First-principles data

Formula & Space group & Case & Method & Remark & Result \\
\hline
rhombohedral AlZn3Ni3 & R-3m & - & PET-OMat-S (machine-learned potential) & - & compression modulus 128 GPa \\
rhombohedral Ga2Zn2Pt2Al & R-3m & - & GGA-PBEsol & without LO-TO splitting & maximum zone-center phonon frequency (no LO-TO splitting) 276 cm⁻¹ \\
orthorhombic SnTa3 & Cmmm & - & HSE & - & average DOS within approximately ±0.4 eV of the Fermi level 0.577 states/eV per atom \\
rhombohedral ordered Mg0.4Cd0.6Se & R-3m & [1-100], [11-20] shear strain component = +5.4% & GGA-PBEsol & without LO-TO splitting & maximum zone-center phonon frequency (no LO-TO splitting) 296 cm⁻¹ \\